compound	system	theory	remark	result
interstitial Na in amorphous HfAl₂O₅	defect charge +1, ensemble average over cells	DFT-r2SCAN	a learned potential made the glass	Bader charge of Na at the start of migration 0.88 e; net spin moment at the start of migration 0.0 μ_B; nearest-neighbor distance of Na in the initial state of migration 2.25 Å; host strain energy at the start of the migration path -0.29 eV
CdTe (cadmium telluride)	Na on the Cd site adjacent to Cl on the Te site, charge 0, atom: Na with 1 Cl at 2.69 Å and 3 Te at 3.03 to 3.04 Å, part of the defect	DFT-r2SCAN	-	ground-state Bader charge of Na 0.84 e